amorphous InGaZnO4, Ga atom (with a share of the trapped electrons; neighbours O at 1.89, 1.89 and 2.02 Å; nearest metal Zn at 2.38 Å; 1.96 Å from the defect) at an O vacancy (charge 0; the missing O was bonded to 1 In, 1 Ga and 2 Zn; nearest metals Zn at 1.5 Å, Ga at 2.0 Å, Zn at 2.3 Å, In at 2.9 Å and Ga at 3.3 Å) | HSE06 on r2SCAN geometries (remark: such values missed their lab check; a learned potential made the glass; the sign means little, as η is near 1) | ⁷¹Ga NMR quadrupolar coupling parameter C_Q: -28.9 MHz | quadrupole asymmetry parameter η: 0.95